Relaxed structures from a DFT study of F on C's site next to Ti on Si's site in SiC (P63mc); 4H polytype, on the C site with 4 Si at 1.89 Å and the Si site with 4 C at 1.89 to 1.90 Å

They can include metastable forms, forms that only their symmetry keeps from distorting, and reference structures, such as a clean host or a free molecule. Many lattices were held, and may come from another functional. Learned potentials proposed many of the starting structures, and made any amorphous part.

A supercell with the defect (79 C, 1 F, 79 Si and 1 Ti atoms, charge -1), relaxed in r2SCAN:
160
Lattice="-6.1558 10.6622 0 7.6948 -2.6655 -10.0772 -12.3116 -5.3311 0" pbc="T T T"
Si -6.14 -0.015 -10.058
Si -4.595 2.66 -10.058
Si -4.617 -2.685 -10.041
Si -1.526 -2.686 -10.033
Si -3.037 -0.021 -10.003
Si 0.028 0 -10.021
Si -1.52 2.678 -10.031
C -6.177 -5.311 -8.234
C -3.056 -5.31 -8.233
C -7.705 -2.662 -8.192
C -4.628 -2.67 -8.16
C 1.538 -2.666 -8.187
C 4.597 -2.658 -8.228
C -9.233 -0.013 -8.224
C -6.165 -0.007 -8.163
C 3.077 0 -8.191
C -10.774 2.674 -8.203
C -7.675 2.672 -8.226
C -4.612 2.674 -8.164
C -1.539 2.678 -8.15
C 1.536 2.664 -8.19
C -6.15 5.331 -8.192
C -3.077 5.331 -8.191
C -0.004 5.313 -8.226
C -1.522 -2.67 -8.149
C -3.064 -0.01 -8.118
C 0.018 -0.009 -8.141
Si -4.616 -6.148 -7.662
Si -6.17 -3.544 -7.557
Si 4.617 -0.887 -7.574
Si -9.192 1.757 -7.641
Si 3.074 1.776 -7.558
Si -7.692 4.445 -7.575
Si 1.537 4.443 -7.572
Si -3.086 7.106 -7.568
Si -0.048 7.081 -7.649
Si 0.007 -3.559 -7.54
Si -3.075 -3.546 -7.548
Si -7.704 -0.889 -7.548
Si -4.62 -0.889 -7.53
Si -1.527 -0.894 -7.518
Si 1.549 -0.895 -7.537
Si -6.154 1.778 -7.55
Si -3.078 1.777 -7.53
Si 0 1.777 -7.54
Si -4.616 4.445 -7.548
Si -1.544 4.447 -7.546
C -12.355 1.748 -5.786
C -9.22 1.772 -5.77
C -10.773 4.523 -5.814
C -7.688 -6.223 -5.68
C -9.239 -3.555 -5.664
C -6.173 -3.537 -5.674
C -3.083 -3.547 -5.654
C -10.78 -0.885 -5.676
C -7.703 4.449 -5.677
C -4.623 4.447 -5.656
C -1.542 4.45 -5.655
C -3.084 7.106 -5.681
C -7.725 -0.874 -5.65
C -4.634 -0.881 -5.64
C -1.537 -0.887 -5.633
C 1.547 -0.892 -5.648
C -6.184 1.79 -5.649
C -3.089 1.783 -5.642
C -0.003 1.781 -5.649
Si -10.794 2.696 -5.604
C -6.154 7.107 -5.65
Si -6.151 -5.316 -5.058
Si -1.538 7.986 -5.054
Si -9.222 -5.335 -5.038
Si -10.774 -2.662 -5.036
Si -7.706 -2.655 -5.032
Si -4.628 -2.661 -5.028
Si -1.539 -2.665 -5.024
Si -12.31 0.001 -5.039
Si -9.269 0.028 -5.03
Si -6.18 0.011 -5.025
Si -3.086 0.003 -5.026
Si 0.007 0.001 -5.028
Si -7.735 2.684 -5.028
Si -4.635 2.67 -5.03
Si -1.546 2.67 -5.028
Si -9.237 5.334 -5.044
Si -6.161 5.33 -5.033
Si -3.082 5.335 -5.032
Si -4.61 7.992 -5.031
F -10.851 2.828 -4.007
C -9.211 -5.341 -3.154
C -10.769 -2.667 -3.151
C -12.327 -0.04 -3.157
C -13.862 2.594 -3.197
C -12.271 5.384 -3.197
C -9.223 5.351 -3.156
C -7.708 -2.649 -3.149
C -4.616 -2.647 -3.143
C -6.191 0.015 -3.139
C -3.089 0.005 -3.143
C 0.01 0.004 -3.146
C -9.3 0.068 -3.134
C -7.788 2.689 -3.127
C -4.654 2.663 -3.147
C -1.556 2.652 -3.146
C -6.164 5.328 -3.148
C -3.09 5.31 -3.148
C -7.689 8.007 -3.142
C -4.609 7.992 -3.147
Si -7.656 -4.455 -2.54
Si -10.751 -4.447 -2.53
Si -12.319 -1.787 -2.533
Si -6.164 -1.768 -2.521
Si -3.08 -1.772 -2.525
Si -9.249 -1.737 -2.526
Si -13.84 0.874 -2.534
Si -7.744 0.915 -2.504
Si -4.641 0.891 -2.523
Si -1.542 0.884 -2.527
Si -15.34 3.529 -2.54
Si -3.101 3.545 -2.527
Si -6.207 3.552 -2.515
Si -10.766 6.217 -2.529
Si -7.699 6.22 -2.529
Si -4.616 6.208 -2.526
Si -6.145 8.886 -2.526
Si -10.88 0.959 -2.36
Ti -12.038 3.4 -2.446
Si -9.339 3.601 -2.335
C -10.756 -4.445 -0.636
C -12.311 -1.784 -0.635
C -9.215 -1.776 -0.633
C -6.149 -1.776 -0.624
C -13.841 0.876 -0.62
C -7.702 0.895 -0.602
C -4.626 0.891 -0.632
C -1.538 0.886 -0.634
C -15.365 3.542 -0.637
C -6.153 3.551 -0.618
C -3.086 3.553 -0.637
C -13.821 6.212 -0.637
C -10.756 6.214 -0.617
C -7.689 6.218 -0.632
C -4.615 6.211 -0.634
C -9.231 8.885 -0.632
C -6.146 8.885 -0.633
C -10.76 0.835 -0.485
C -12.275 3.534 -0.464
C -9.173 3.573 -0.466
Si -10.756 -2.657 -0.033
Si -7.682 -2.673 -0.01
Si -6.162 0.001 0
Si -3.088 0.003 -0.028
Si 0.008 0.002 -0.028
Si -4.618 2.666 -0.006
Si -1.548 2.671 -0.033
Si -15.362 5.327 -0.033
Si -6.157 5.328 -0.005
Si -3.075 5.329 -0.007
Si -10.768 7.991 -0.005
Si -7.691 7.988 -0.028
Si -4.603 7.986 -0.029
